First-principles data

Q: What does r2SCAN+SOC give for a neutral niobium antisite on the tungsten site (next to 1 Mo, 4 Nb, 3 Ta and 6 W) in ordered Ta0.25Nb0.75W0.75Mo0.25 [R3m, no. 160] (32-atom host supercell, chemical potentials taken from the elemental phases)?
A: The formation energy is 0.1 eV.